Simulation summary

With r2SCAN+D3(BJ), we obtain for Sb substituting for Se (next to 3 Mo) in NbMo3S4Se4 in Pmm2 (1 in 8) a cell parameter a of 3.294 Å, a unit-cell parameter b of 12.44 Å, a lattice parameter c of 5.701 Å, a ⟨d_NN⟩ (dopant site, 3-fold coordination) of 2.745 Å and a per-atom volume change ΔV/V_0 of 0.057 %.
With DFT-LDA, we obtain for the (100) surface of Ga2AlAs3 in C2 (12.0 Å film) a VBM depth below vacuum of 5.21 eV.